La3NiIn5 (space group P-62m, no. 189); DFT (r2SCAN); theoretical electronic band gap 0.00 eV
LiBaCeS3 (space group Cmcm); r2SCAN+rVV10 shifted to the HSE06 gap; n(0) 2.10; optical dielectric constant 4.40; refractive index at 589 nm 2.16; long-wavelength birefringence 0.060; Δn at 589 nm 0.066; photon energy hν at the 1 per micron onset of direct absorption 3.06 eV